| Compound | Symmetry | System | Functional | DOS within ~0.4 eV of E_F [states/eV per atom] |
|---|---|---|---|---|
| Ru2ScP2 | No. 139 | neutral Ar interstitial, 25-atom cell | hybrid DFT (HSE06) | 0.231 |